Calculated properties

When the formation of Mo(PF$_3$)$_5$* and PF$_3$* from Mo(PF$_3$)$_6$* on molybdenum (110) precovered with CO at an areal density of 8.0 × 10¹⁴ cm⁻² (periodic surface cell of 1.75 square nanometres) is calculated with RPBE//rev-vdW-DF2 (remark: the clean surface's value is doubtful), the energy of the transition state less that on the clean surface, both relative to the gas is -0.64 eV.

We ran harmonic transition-state theory on r2SCAN+rVV10//rev-vdW-DF2 on the reaction Hf(HF)NF2* → HfNF2* + HF* on Hf/N-terminated HfN(100) (remark: the same calculation in rev-vdW-DF2 missed its lab check on barriers; a reactant or product has no intact minimum) and found that its log10 of the forward rate constant in s⁻¹ (200 °C) is 7.6, its log10 of the forward rate constant in s⁻¹ (300 °C) is 8.6 and its log10 of the forward rate constant in s⁻¹ (400 °C) is 9.2.

We ran r2SCAN+rVV10 on an S atom (bonded to H and C, and to In of the surface; donating an H bond to O) of intact adsorbed EtSH on bare bixbyite In2O3(111) (coverage 0.56 per nm²) (remark: at best metastable, as a reacted form is lower) and found that its bond length S-H is 1.36 Å, its bond length S-C is 1.83 Å, its bond length S-In (to the surface) is 2.81 Å, its hydrogen-bond length from H to its acceptor (donated to O) is 2.18 Å and its height above the adsorbate-free surface's top heavy atom is 1.4 Å.

When a C$_{\mathrm{O}}$ center in ordered Hf$_{0.5}$Zr$_{0.5}$O$_2$ (Pc) (at an O site coordinated by 2 Hf and 2 Zr (mean distance 2.19 Å), magnetic moment 1 μB in charge state +5 and 0 μB in charge state +4) is calculated with r2SCAN (remark: it has rearranged away from the named sites; one charge is never the lowest (negative U); an unsure charge correction; a lower structure may be missing; such energies were too low in their lab check), the vertical emission energy if radiative (electron capture at charge +5) is 1.94 eV.